Calculated properties

Q: What does ωB97M-V//ωB97X-D3(BJ) give for gas-phase elimination of atomic iodine from InClI₂⁺ yielding InClI⁺ (remark: not checked against measurements)?
A: The dissociation energy at 0 K is 0.70 eV.

Q: What does ωB97M-V//ωB97X-D3(BJ) give for the gas-phase dissociation SiMe2(NiPr2)⁺ → SiMe2⁺ + NiPr2 (remark: not checked against measurements)?
A: The dissociation energy at 0 K is 5.32 eV.

Task: estimate the ωB97M-V//ωB97X-D3(BJ) result for the gas-phase unimolecular decomposition of the SnOF₂ cation to SnF₂ + O⁺ (remark: not checked against measurements).
Answer: dissociation energy at 0 K 4.89 eV

Q: What does ωB97M-V//ωB97X-D3(BJ) give for the gas-phase dissociation NbO2Cl⁻ → NbOCl⁻ + O (remark: not checked against measurements)?
A: The dissociation energy at 0 K is 7.41 eV.

Task: estimate the ωB97M-V//ωB97X-D3(BJ) result for the gas-phase dissociation TaCl4(OEt)⁻ → TaCl3(OEt) + Cl⁻ (remark: not checked against measurements).
Answer: dissociation energy at 0 K 2.49 eV

Task: estimate the ωB97M-V//ωB97X-D3(BJ) result for the gas-phase dissociation AsOCl3⁻ → AsOCl2⁻ + Cl (remark: not checked against measurements).
Answer: dissociation energy at 0 K 1.40 eV

Task: estimate the ωB97M-V//ωB97X-D3(BJ) result for the gas-phase reaction GeFCl⁻ → GeCl⁻ + F (remark: not checked against measurements).
Answer: dissociation energy at 0 K 5.30 eV

Q: What does ωB97M-V//ωB97X-D3(BJ) give for the gas-phase dissociation CrOBr2⁻ → CrOBr + Br⁻ (remark: not checked against measurements)?
A: The dissociation energy at 0 K is 2.80 eV.

Q: What does ωB97M-V//ωB97X-D3(BJ) give for the gas-phase dissociation WH2F4⁻ → WH2F3⁻ + F (remark: not checked against measurements; a ground state's spin is unsure; spin-contaminated)?
A: The dissociation energy at 0 K is 5.20 eV.

Q: What does ωB97M-V//ωB97X-D3(BJ) give for the gas-phase dissociation Al(nPr)Cl⁺ → Al(nPr) + Cl⁺ (remark: not checked against measurements)?
A: The dissociation energy at 0 K is 10.16 eV.

Task: estimate the ωB97M-V//ωB97X-D3(BJ) result for the gas-phase dissociation ZrCl3(O2CH)⁺ → ZrCl2(O2CH)⁺ + Cl (remark: not checked against measurements).
Answer: dissociation energy at 0 K 1.16 eV

Task: estimate the ωB97M-V//ωB97X-D3(BJ) result for the gas-phase dissociation RhMe(CO)4⁺ → Rh(CO)4 + CH3⁺ (remark: not checked against measurements).
Answer: dissociation energy at 0 K 4.12 eV

Task: estimate the ωB97M-V//ωB97X-D3(BJ) result for the gas-phase dissociation InH(OEt)⁻ → InH⁻ + OEt (remark: not checked against measurements; a structure keeps a stray imaginary mode).
Answer: dissociation energy at 0 K 3.36 eV

Q: What does ωB97M-V//ωB97X-D3(BJ) give for the gas-phase unimolecular decomposition of the MoI₄ cation to MoI₃ + I⁺ (remark: not checked against measurements; includes a large, rough spin-orbit shift; unsure, as CCSD(T) disagrees)?
A: The dissociation energy at 0 K is 4.13 eV.

Q: What does ωB97M-V//ωB97X-D3(BJ) give for the gas-phase dissociation TaHCl2⁺ → TaHCl⁺ + Cl (remark: not checked against measurements)?
A: The dissociation energy at 0 K is 4.91 eV.

Task: estimate the ωB97M-V//ωB97X-D3(BJ) result for the gas-phase dissociation Mo(MeCp)(CO)(NO)⁺ → Mo(CO)(NO) + MeCp⁺ (remark: not checked against measurements; the double hybrid and the other functionals disagree; a ground state's spin is unsure).
Answer: dissociation energy at 0 K 5.64 eV